Computed values

| compound | space group | functional | result |
|---|---|---|---|
| rhombohedral YCmO₄ | No. 166 | r²SCAN | ⟨q_Bader⟩(Y) 2.28 e; mean net Bader charge per curium atom 2.40 e; ⟨q_Bader⟩(O) -1.17 e |
| tetragonal Li₂Ti₂Ir₂GaSi | No. 115 | r²SCAN | ⟨q_Bader⟩(Li) 0.83 e; ⟨q_Bader⟩(Ti) 1.40 e; ⟨q_Bader⟩(Ir) -2.20 e; ⟨q_Bader⟩(Ga) -0.04 e; ⟨q_Bader⟩(Si) -0.01 e |
| triclinic MgMnP₂O₇ | No. 2 | r²SCAN+U | ⟨q_Bader⟩(Mg) 1.79 e; ⟨q_Bader⟩(Mn) 1.61 e; ⟨q_Bader⟩(P) 3.88 e; ⟨q_Bader⟩(O) -1.59 e |
| monoclinic Hf₅C₄O | No. 12 | r²SCAN | ⟨q_Bader⟩(Hf) 2.05 e; ⟨q_Bader⟩(C) -2.18 e; ⟨q_Bader⟩(O) -1.50 e |
| Pu3GeC | P63/mmc | r²SCAN | ⟨q_Bader⟩(Pu) 1.09 e; ⟨q_Bader⟩(Ge) -1.57 e; ⟨q_Bader⟩(C) -1.70 e |
| tetragonal Ba₂Pd₄BiAs₃ | No. 115 | r²SCAN | ⟨q_Bader⟩(Ba) 1.30 e; ⟨q_Bader⟩(Pd) -0.38 e; ⟨q_Bader⟩(Bi) 0.22 e; ⟨q_Bader⟩(As) -0.43 e |
| orthorhombic CoNiSi | No. 62 | r²SCAN | ⟨q_Bader⟩(Co) -0.07 e; ⟨q_Bader⟩(Ni) -0.41 e; ⟨q_Bader⟩(Si) 0.48 e |
| La2YRu | Pnma | r²SCAN | ⟨q_Bader⟩(La) 0.66 e; ⟨q_Bader⟩(Y) 0.98 e; ⟨q_Bader⟩(Ru) -2.29 e |